DFT results

bulk InSb (F-43m) in which 6.25% of the indium sites are occupied by silicon (impurity density 9.0×10²⁰ cm⁻³), regular array of uncharged dopant atoms, r2SCAN+rVV10-optimized cell of the undoped host, spin-orbit effects omitted
functional: r2SCAN
remark: the same calculation in HSE06 missed its lab check; the sampled k-points may miss some valleys
electron conductivity effective mass: 0.209 m_e
unscreened plasma energy ħω_p: 2.44 eV

N-site-doped AlN (P63mc, [O]/([O]+[N]) = 6.25%, N_O = 3.0×10²¹ cm⁻³), regularly spaced neutral dopants, constrained to the pristine r2SCAN cell, no SO coupling
functional: LAK on r2SCAN geometries
remark: the same calculation in HSE06 missed its lab check; the sampled k-points may miss some valleys
electron conductivity effective mass: 0.566 m_e
unscreened plasma energy ħω_p: 2.71 eV